At the PET-OMat-S (machine-learned potential) level, In₂Ti₆N in Fm-3m, no. 225 shows a formation energy of -0.56 eV per atom. At the rev-vdW-DF2 level, substitutional niobium in iridium in I4/mmm, no. 139 (substituted fraction x = 1/36) shows a density of states within about 0.4 eV of the Fermi level of 0.938 states/eV per atom. At the hybrid DFT (HSE06) level, a (101)-oriented AlZn₄Sc₅ surface in P4/mmm, no. 123 (film thickness 13.0 Å) (remark: doubtful: it includes the strain energy of another functional's geometry) shows a surface energy of 1.57 J/m². At the DFT-PBEsol level, a (110)-oriented Ir₅VNb₄ surface in P4/mmm, no. 123 (film thickness 6.0 Å) shows a surface energy of 3.08 J/m². At the r2SCAN+rVV10 level, the (100) surface of Sr2MnO3F in P4/nmm (9.5 Å film) (remark: not the ground state; doubtful: it includes the strain energy of another functional's geometry) shows a surface energy of 1.08 J/m². According to DFT-PBEsol, NiMnP in P4/nmm, no. 129 has a transverse speed of sound in a polycrystal of 3.652 km/s and an elastic Debye temperature of 546.4 K. According to PET-OMat-S (machine-learned potential), a (100)-oriented Ni₄CoRh₄ surface in I4/mmm, no. 139 (film thickness 7.6 Å) has a surface energy of 2.24 J/m². According to DFT (r2SCAN), a nitrogen-for-boron substitution in Pt₂SrB in P3₂12, no. 153 (substituted fraction x = 1/9) has a substitution energy of 1.56 eV.